First-principles data

formula & functional & remark & reaction threshold energy from thermochemistry at 0 K [eV] \\
\hline
the gas-phase ion-pair formation e⁻ + InF2Br → InF2⁺ + Br⁻ + e⁻ & B2GP-PLYP-D3(BJ)//ωB97X-D3(BJ) & not checked against measurements & 8.92 \\